Compound	Space group	Case	Method	⟨Γ/ω⟩ (phonon BTE, r2SCAN, 900 K) [%]
In2AlAsSe3	P1	temperature: 900	Boltzmann equation in r2SCAN+rVV10	4.24